Computed values

Q: What does hybrid DFT (HSE06) give for a (11-20)-oriented surface of AgGe2La2Pd in P-6m2, hexagonal (11.0 Å thin film)?
A: The calculated bandgap is 0.00 eV.

Q: What does r2SCANh give for Cd4S7SeSn2 in Pm, monoclinic?
A: The calculated bandgap is 2.58 eV.

Q: What does HISS give for LiO3Ru in Pnma, orthorhombic?
A: The calculated bandgap is 0.00 eV.

Task: estimate the HSEsol result for Hf3S3Se2Te in R3.
Answer: calculated bandgap 0.98 eV

Task: estimate the DFT (r2SCAN) result for a (010)-oriented surface of AsGa3InN3 in Cm, monoclinic (8.7 Å thin film).
Answer: calculated bandgap 0.51 eV

Q: What does r2SCAN+D3(BJ) give for Mg4Zn5Zr in P4/mmm, tetragonal?
A: The calculated bandgap is 0.00 eV.

Task: estimate the HSE03 result for a (001)-oriented surface of Co3FeGe in Cmcm, orthorhombic (7.9 Å thin film).
Answer: calculated bandgap 0.00 eV

Task: estimate the HISS result for a (100)-oriented surface of Al3Cu7 in C2/m, monoclinic (6.4 Å thin film).
Answer: calculated bandgap 0.00 eV

Task: estimate the HSE06@PBE result for W2S3Se in P21/m.
Answer: calculated bandgap 1.40 eV

Task: estimate the sX-LDA result for the (10-10) surface of In2S3 in R-3c (3.8 Å film).
Answer: calculated bandgap 2.49 eV
As measured, bulk In2S3 (β, I41/amd) has a band gap of 2.1 eV (indirect).

Q: What does DFT (r2SCAN) give for La2O6ScY in P-6m2, hexagonal?
A: The calculated bandgap is 2.09 eV.

Task: estimate the r2SCAN+D3(BJ)-ATM result for a nanosheet of MoS3SeW in Cm, monoclinic (2 layers thick).
Answer: calculated bandgap 1.06 eV

Q: What does DFT (PBEsol) give for a (100)-oriented surface of CoFe2Pt in I-4m2, tetragonal (7.2 Å thin film)?
A: The calculated bandgap is 0.00 eV.

Task: estimate the DFT-LDA result for AlCu5Zn2 in I4/mmm, tetragonal.
Answer: calculated bandgap 0.00 eV

Task: estimate the HSEsol result for a (010)-oriented surface of Cu5Pt7 in C2/m, monoclinic (12.1 Å thin film).
Answer: calculated bandgap 0.00 eV

Task: estimate the PBEsol+D3(BJ) result for Cd3S2Te in Imm2, orthorhombic.
Answer: calculated bandgap 0.43 eV

Task: estimate the hybrid DFT (HSE06) result for AgO4PZn in I-4, tetragonal.
Answer: calculated bandgap 3.81 eV

Q: What does HISS give for a sheet of YGaI4 in C2/m (3 layers)?
A: The calculated bandgap is 2.18 eV.

Q: What does hybrid DFT (HSE06) give for a (010) film of RbAg2Cl3 (about 8 Å thick (on the ordered crystal's own axes), with Cu for the outermost Ag)?
A: The calculated bandgap is 2.35 eV.

Q: What does hybrid DFT (HSE06) give for a (001)-oriented surface of In4IrLa in Pmma, orthorhombic (14.9 Å thin film)?
A: The calculated bandgap is 0.00 eV.

Q: What does HSE12s+SOC give for a (001)-oriented surface of NiPtZn3 in C2/c, monoclinic (8.6 Å thin film)?
A: The calculated bandgap is 0.00 eV.

Q: What does TM give for a (110)-oriented surface of Ag4PdSn in C2/m, monoclinic (7.6 Å thin film)?
A: The calculated bandgap is 0.00 eV.

Q: What does hybrid DFT (HSE06) give for a (110)-oriented surface of AuCuInY in F-43m, cubic (9.5 Å thin film)?
A: The calculated bandgap is 0.00 eV.

Task: estimate the HSEsol result for a thin film exposing the (101) face of BrLaO (thickness ~14 Å, Bi replacing the outermost La atoms).
Answer: calculated bandgap 3.38 eV